DFT results

Q: What does r²SCAN give for HoZrCo4 (space group F-43m)?
A: The formation enthalpy is -0.16 eV per atom.

Q: What does r²SCAN+rVV10 give for a (100) slab of Y12Si5S28 (space group P1, no. 1)?
A: The E_surf is 0.80 J/m².

Task: estimate the r²SCAN+rVV10 result for a neutral vacancy on the gallium sublattice (V_Ga) in Y2NiGa (space group P2_1/m, no. 11).
Answer: change in total cell magnetization due to one vacancy 0.00 μB

Q: What does rev-vdW-DF2 give for Pt11TiS24 (space group R-3, no. 148)?
A: The magnetic moment per atom is 0.00 μ_B/atom.

Q: What does r²SCAN+rVV10 give for Li2Si (space group R-3m, no. 166)?
A: The incompressibility is 34 GPa.

Task: estimate the r²SCAN result for TaRu6Ga5 (space group Cmmm, no. 65).
Answer: mean atomic volume 13.8 Å³ per atom

Task: estimate the r²SCAN+rVV10 result for Sc3SnN2 (space group P6_3/mmc, no. 194).
Answer: mean atomic volume 14.9 Å³ per atom

Task: estimate the r²SCAN result for a (31-2) slab of Pd2Cu5 (space group C2/c, no. 15).
Answer: E_surf 1.60 J/m²

Task: estimate the G0W0 from r²SCAN result for LaP7 (space group P2_1/c, no. 14) (start: r²SCAN).
Answer: lowest direct r2SCAN+G0W0 bandgap 1.56 eV and difference between the direct and fundamental band gaps (G0W0 from r2SCAN) 0.12 eV

Task: estimate the r²SCAN+D4 result for kermesite (Sb2OS2) (space group P-1, no. 2).
Answer: E_exf 21.2 meV Å⁻² and E_exf (no vdW term) 8.92 meV Å⁻²

Q: What does r²SCAN give for Ho2CuS (space group Cmcm)?
A: The formation enthalpy is -1.30 eV per atom.

Task: estimate the r²SCAN+rVV10 result for the (20-25) surface of Ca2Pd3Ge (space group R-3m).
Answer: E_surf 1.23 J/m²

Task: estimate the r²SCAN+rVV10 result for Lu3SbSe2 (space group P-3m1).
Answer: density 9.42 g/cc, energy relative to the most stable decomposition products 31 meV/atom, E_coh 5.27 eV per atom and DOS at the Fermi level 0.37 per eV per atom

Q: What does r²SCAN give for a neutral vacancy on the nitrogen sublattice (V_N) in YTi4N6 (space group Cmcm, no. 63) (nitrogen-rich environment)?
A: The defect formation enthalpy ΔHf is 2.73 eV.

Task: estimate the HSE06 result for YSb3Se6 (space group R3m, no. 160).
Answer: theoretical bandgap energy 0.84 eV

Q: What does RPA, on RPBE's structures give for a (001) slab of Sm4PdCu3 (space group Pmm2, no. 25) (sites: 1)?
A: The ΔE_ads of CO at the RPA level is -1.16 eV.